We ran PET-OMat-S (machine-learned potential) on Fe3PdNi2 (C2/m) and found that its volume is 12.2 Å³ per atom.

When VTi2ZrN4 (P2/m) ((010) in-plane biaxial strain of -1%) is calculated with PBEsol, the lattice constant a is 5.158 Å, the lattice constant b is 3.050 Å, the lattice constant c is 5.211 Å, the density is 6.318 g/cm³, the mean distance to the nearest neighbour is 2.095 Å and the shortest distance from Ti to its first shell of neighbours is 2.059 Å.